| formula | space group | case | theory | result |
|---|---|---|---|---|
| monoclinic NdIO$_5$ (11$\bar{2}$) surface | C2/c | - | DFT-r2SCAN | surface energy per unit area 0.63 J/m² |
| Fe3PdN | Pm-3m | (310) surface | DFT-r2SCAN | work function 4.11 eV |